DFT results

According to rev-vdW-DF2, RuCl2 adsorbate on RuSi(110) in the CsCl structure, terminated by both Ru and Si, carrying 14.4 preadsorbed Si per nm² (cell cross-section 0.97 nm^2) (remark: the surface itself rearranges; an adsorbed state may be short-lived) has a Bader net charge Q_ads of -1.77 e, a ΔΦ_ads of 1.16 eV and a wavenumber of the stiffest harmonic adsorbate mode of 349 cm-1. At the r²SCAN+rVV10 level, SiH(NMe2)3 adsorbed on hydroxylated wurtzite ZnO(0001), with 5.6 bridging OH per nm² (coverage 0.92 per nm², intact) (remark: the slab has an unscreened polarization field; a bond of the surface opens) shows a sum of the net atomic Bader charges over the adsorbate of 0.19 e and a shift in the local vacuum level above the surface upon adsorption of 0.73 eV. According to rev-vdW-DF2, CH2 adsorbed on Rh(111) precovered with 1.9 (EtCp) per nm² (1.57 nm² cell) has a Bader net charge Q_ads of -0.33 e, a ΔΦ_ads of 0.00 eV and a wavenumber of the stiffest harmonic adsorbate mode of 2915 cm-1. According to rev-vdW-DF2, SiCl4_ad on the Si-terminated (112) facet of tetragonal MoSi2 in the presence of 16.9 preadsorbed silicon atoms per nm² (cell cross-section 1.24 nm^2) (remark: the surface itself rearranges; the layer rearranges into a lower form than its reference; the layer has a lower arrangement that the search missed) has a Bader net charge Q_ads of -0.06 e, a ΔΦ_ads of -0.09 eV and a wavenumber of the stiffest harmonic adsorbate mode of 594 cm-1. According to rev-vdW-DF2, atomic Cl adsorbed on Si-terminated NiSi2(111) precovered with 5.2 CH3 per nm² (1.15 nm² cell) has a Bader net charge Q_ads of -0.73 e, a ΔΦ_ads of 0.19 eV and a wavenumber of the stiffest harmonic adsorbate mode of 270 cm-1. According to rev-vdW-DF2, Pt(CH3)3Cp adsorbed on Si-terminated PtSi(011) (axes b < a < c) precovered with 2.5 H per nm² (cell cross-section 1.58 nm^2) has a Bader net charge Q_ads of 0.08 e, a ΔΦ_ads of -1.02 eV and a wavenumber of the stiffest harmonic adsorbate mode of 3150 cm-1. According to rev-vdW-DF2, Ru(CO)5 on Al-terminated RuAl(100) with 5.0 preadsorbed C2H5 per nm² (cell cross-section 1.61 nm^2) has a Bader net charge Q_ads of -3.39 e, a ΔΦ_ads of 0.43 eV and a wavenumber of the stiffest harmonic adsorbate mode of 2039 cm-1. At the r²SCAN+rVV10 level, SiH2Cl2/GaN(0001), H on 3/4 of the outermost Ga atoms (intact molecule, surface coverage 0.95 nm^-2) (remark: the slab has an unscreened polarization field; at best metastable, as a reacted form is lower in r2SCAN+rVV10; a bond of the surface opens) shows a sum of the net atomic Bader charges over the adsorbate of 0.07 e and a shift in the local vacuum level above the surface upon adsorption of -0.77 eV. According to r²SCAN+rVV10, HBr adsorbed on Pt(111)-(2×2)-O with 0.25 ML O in fcc hollows (intact molecule, surface coverage 0.94 nm^-2) (remark: at best metastable, as a reacted form is lower in r2SCAN+rVV10) has a sum of the net atomic Bader charges over the adsorbate of 0.17 e and a change in work function on adsorption (ΔΦ) of -0.47 eV. At the r²SCAN+rVV10 level, N2O(ads) on clean Al(111) (intact molecule, surface coverage 0.91 nm^-2) (remark: at best metastable, as a reacted form is lower in r2SCAN+rVV10; some Bader basins are ill defined) shows a sum of the net atomic Bader charges over the adsorbate of -2.13 e. According to rev-vdW-DF2, SiCl4 adsorbed on Co/Si-terminated CoSi(100) precovered with 3.2 Me-amd per nm² (1.56 nm² cell, Me-amd: N,N'-dimethylacetamidinate) (remark: the layer has a lower arrangement that the search missed) has a Bader net charge Q_ads of -0.01 e, a ΔΦ_ads of 0.02 eV and a wavenumber of the stiffest harmonic adsorbate mode of 590 cm-1. According to rev-vdW-DF2, Mo(PF3)5 adsorbed on Mo(110) precovered with 6.8 O per nm² (1.75 nm² cell) (remark: a bond is so stretched that an adsorbate may be little more than its pieces) has a Bader net charge Q_ads of -1.30 e, a ΔΦ_ads of 0.50 eV and a wavenumber of the stiffest harmonic adsorbate mode of 860 cm-1. According to rev-vdW-DF2, dmap adsorbed on Ni/Si-terminated NiSi(111) precovered with 10.4 O per nm² (1.54 nm² cell, dmap: 1-dimethylamino-2-propoxide) (remark: the surface itself rearranges; the layer rearranges into a lower form than its reference; the layer has a lower arrangement that the search missed; may include a further rebuilding of the surface) has a Bader net charge Q_ads of -0.76 e, a ΔΦ_ads of -1.63 eV and a wavenumber of the stiffest harmonic adsorbate mode of 3076 cm-1. According to rev-vdW-DF2, Ir(100) with adsorbed CHOH has a Bader net charge Q_ads of -0.06 e, an adsorption-induced work function shift Δφ for a surface area of 1.19 nm² per adsorbate of -0.05 eV and a wavenumber of the stiffest harmonic adsorbate mode of 3259 cm-1. At the rev-vdW-DF2 level, CH2C(CH)CH2* on Al-terminated Ni2Al3(10-11) shows a Bader net charge Q_ads of -2.17 e, an adsorption-induced work function shift Δφ for a surface area of 1.21 nm² per adsorbate of -0.05 eV and a wavenumber of the stiffest harmonic adsorbate mode of 3065 cm-1. At the rev-vdW-DF2 level, CH2CHCH2_ad on the IrAl(110) facet terminated by both Al and Ir and already bearing Al(CH3) at a surface density of 5.9 nm⁻² (cell cross-section 1.02 nm^2) shows a Bader net charge Q_ads of 0.01 e, a ΔΦ_ads of 0.00 eV and a wavenumber of the stiffest harmonic adsorbate mode of 3150 cm-1. According to rev-vdW-DF2, Al(C2H5)3I on η2-CuAl(001) with mixed Al/Cu termination (cell axes ordered b < c < a) has a Bader net charge Q_ads of -0.82 e, an adsorption-induced work function shift Δφ for a surface area of 1.23 nm² per adsorbate of -0.20 eV and a wavenumber of the stiffest harmonic adsorbate mode of 2992 cm-1. At the r²SCAN+rVV10 level, pyridine adsorbed on fluorinated anatase TiO2(001), with 4.7 terminal F per nm² (intact molecule, surface coverage 0.78 nm^-2) (remark: the real surface's reconstruction is left out) shows a sum of the net atomic Bader charges over the adsorbate of 0.17 e and a shift in the local vacuum level above the surface upon adsorption of -1.48 eV. At the rev-vdW-DF2 level, AlH(CH3)2 on Al-terminated Al3Ti(110) with 8.6 preadsorbed CH3 per nm² (cell cross-section 1.4 nm^2) (remark: an adsorbed state may be short-lived; the layer has a lower arrangement that the search missed; the layer is metastable) shows a Bader net charge Q_ads of 0.00 e, a ΔΦ_ads of 0.28 eV and a wavenumber of the stiffest harmonic adsorbate mode of 3002 cm-1. At the rev-vdW-DF2 level, SiCl_ad on the Si-terminated (112) facet of tetragonal WSi2 in the presence of 14.5 preadsorbed silicon atoms per nm² (cell cross-section 1.24 nm^2) (remark: the surface itself rearranges; the layer rearranges into a lower form than its reference; the search may have missed a lower arrangement of the layer) shows a Bader net charge Q_ads of -0.08 e, a ΔΦ_ads of 0.19 eV and a wavenumber of the stiffest harmonic adsorbate mode of 500 cm-1. According to rev-vdW-DF2, SiHBr adsorbed on Sc/Si-terminated ScSi(010) (axes c < a < b) (remark: some starts fell apart, so it may be short-lived) has a Bader net charge Q_ads of -1.21 e, an adsorption-induced work function shift Δφ for a surface area of 1.16 nm² per adsorbate of 1.48 eV and a wavenumber of the stiffest harmonic adsorbate mode of 1496 cm-1. According to r²SCAN+rVV10, EtOH adsorbed on GaAs(110), with one OH on each top Ga and one H on each top As (intact molecule, surface coverage 0.74 nm^-2) (remark: the surface is metastable, as it has a lower form) has a sum of the net atomic Bader charges over the adsorbate of 0.01 e and a shift in the local vacuum level above the surface upon adsorption of -0.08 eV. According to r²SCAN+rVV10, PH3 adsorbed on α-quartz SiO2(10-10) with 7.6 vicinal silanols per nm² (intact molecule, surface coverage 0.76 nm^-2) has a sum of the net atomic Bader charges over the adsorbate of 0.07 e and a shift in the local vacuum level above the surface upon adsorption of -0.40 eV. According to rev-vdW-DF2, atomic H adsorbed on Al/Sc-terminated Al3Sc(111) precovered with 3.0 (Cp) per nm² (2.03 nm² cell) (remark: the surface itself rearranges; may include a further rebuilding of the surface) has a Bader net charge Q_ads of -0.85 e, a ΔΦ_ads of 0.00 eV and a wavenumber of the stiffest harmonic adsorbate mode of 1070 cm-1. At the r²SCAN+rVV10 level, Ti(NMe2)4 adsorbed on Si(110), with one H on each top Si atom (coverage 0.80 per nm², intact) shows a sum of the net atomic Bader charges over the adsorbate of 0.00 e and a shift in the local vacuum level above the surface upon adsorption of -0.14 eV. According to rev-vdW-DF2, Al(CH3)3 on the Al-terminated (110) surface of Al3Ta precovered with 7.2 Br/nm² (cell cross-section 1.4 nm^2) (remark: the surface itself rearranges; the layer rearranges into a lower form than its reference; the layer has a lower arrangement that the search missed; may include a further rebuilding of the surface) has a Bader net charge Q_ads of 0.03 e, a ΔΦ_ads of -0.29 eV and a wavenumber of the stiffest harmonic adsorbate mode of 3080 cm-1. According to r²SCAN+rVV10, the β-Si3N4(10-10) surface bearing 4.5 NH2 and 4.5 NH per nm², with adsorbed SiH2Cl2 (intact molecule, surface coverage 0.76 nm^-2) has a sum of the net atomic Bader charges over the adsorbate of -0.08 e and a shift in the local vacuum level above the surface upon adsorption of 0.87 eV. According to r²SCAN+rVV10, acetylacetone (enol) adsorbed on amorphous Ta2O5 with 4.7 OH per nm² (coverage 0.79 per nm², intact) (remark: one small patch, and a learned potential made the glass; the surface is metastable, as it has a lower form) has a sum of the net atomic Bader charges over the adsorbate of 0.07 e and a shift in the local vacuum level above the surface upon adsorption of -0.09 eV. According to rev-vdW-DF2, CH3CH2CH2CH on Al/Cu-terminated θ-CuAl2(101) has a Bader net charge Q_ads of -1.18 e, an adsorption-induced work function shift Δφ for a surface area of 1.41 nm² per adsorbate of -0.23 eV and a wavenumber of the stiffest harmonic adsorbate mode of 3006 cm-1. At the r²SCAN+rVV10 level, Mo(CO)6(ads) on clean Ti(0001) (intact molecule, surface coverage 0.84 nm^-2) (remark: may include a change of the slab's magnetic state; the slab's magnetism is unchecked; the slab's magnetism is probably much exaggerated; at best metastable, as a reacted form is lower in r2SCAN+rVV10; some Bader basins are ill defined) shows a sum of the net atomic Bader charges over the adsorbate of -6.86 e. According to rev-vdW-DF2, CO adsorbed on (110)-oriented, Al/Co-terminated CoAl after prior adsorption of 6.6 O atoms per nm² (cell cross-section 0.91 nm^2) (remark: the program warned about an electronic state) has a Bader net charge Q_ads of -0.32 e, a ΔΦ_ads of 0.20 eV and a wavenumber of the stiffest harmonic adsorbate mode of 1967 cm-1. According to r²SCAN+rVV10, acetic acid adsorbed on TiN(111), with a full layer of F in the places of the next N (coverage 1.08 per nm², intact) (remark: an idealized termination) has a sum of the net atomic Bader charges over the adsorbate of 0.01 e and a change in work function on adsorption (ΔΦ) of -0.08 eV.